| Crystal | Case | Method | Remark | Result |
|---|---|---|---|---|
| amorphous Ga2O3 (a-Ga2O3) | Ga atom (bonded to 4 O at 1.78 to 1.86 Å), quenched sample no. 5, free of defects | r2SCAN meta-GGA | such values missed their lab check; a learned potential made the glass | quadrupole interaction constant C_Q of the ⁷¹Ga nucleus -13.8 MHz; EFG tensor asymmetry 0.47 |
| a-GaZnO (Ga:Zn = 5:1) | Ga atom (bonded to 4 O; 3.88 Å from the defect) at an O vacancy (charge +2; the missing O was bonded to 3 Ga; nearest metals Ga at 2.2 Å, Ga at 2.4 Å, Ga at 2.5 Å, Ga at 2.5 Å and Ga at 2.8 Å) | LAK on r2SCAN geometries | such values missed their lab check; a learned potential made the glass; includes a lasting rearrangement of the glass | quadrupole interaction constant C_Q of the ⁷¹Ga nucleus -24.5 MHz |
| a-InGaO (In:Ga = 1:5) | Ga atom (bonded to 4 O; 3.87 Å from the defect) at interstitial H (charge -1; as H on metal; nearest metals Ga at 1.5 Å, In at 2.3 Å, Ga at 2.3 Å, Ga at 3.5 Å and Ga at 3.5 Å) | HSE06 on r2SCAN geometries | such values missed their lab check; a learned potential made the glass; usually not the lowest form at this charge; includes a lasting rearrangement of the glass | quadrupole interaction constant C_Q of the ⁷¹Ga nucleus -29.9 MHz |